Computed values

Within ωB97M-V//r²SCAN+rVV10 with a CCSD(T) cluster correction, the etch step (*Si)Si(OH)3 + H2O2(g) → *Si(OH) + Si(OH)4(g) (H2O2 breaking the last Si-Si back bond; once the site has reacted with 2 H2O) on Si(100)(2×1)-H, one H atop each dimer atom (surface area of 1.18 nm² per cell) (remark: not checked against measurements) is found to have a binding energy of the reactant on the surface before reaction (negative if bound) of -0.46 eV, a reaction energy at infinite separation of both reactants and products of -5.21 eV, an energy of the adsorbed product state with respect to the separated reactants of -5.89 eV and a desorption energy of the product molecule of 0.68 eV.

Within HSE06-D3(BJ)//r²SCAN+rVV10, the reaction O-SiH3* + N2H4 → O-SiH2(NHNH2)* + H2 (co-reactant's ligand exchange; following O-H* + SiH3(NiPr2) → O-SiH3* + HNiPr2; the grafted Si is bonded to one O of the surface) on hydroxylated (101) surface of α-cristobalite SiO2, 4.9 OH nm⁻², all single silanols (A = 1.63 nm² per surface cell) (remark: not checked against measurements) is found to have a pre-reaction adsorption energy, negative when bound of -0.95 eV, an E_rxn (separated products vs. separated reactants) of -0.81 eV, an overall reaction energy at the best site found, separated reactants to separated products of -0.98 eV, a pre-desorption reaction energy, from separated reactants to adsorbed products of -0.90 eV and a desorption energy E_des (gaseous product) of 0.09 eV.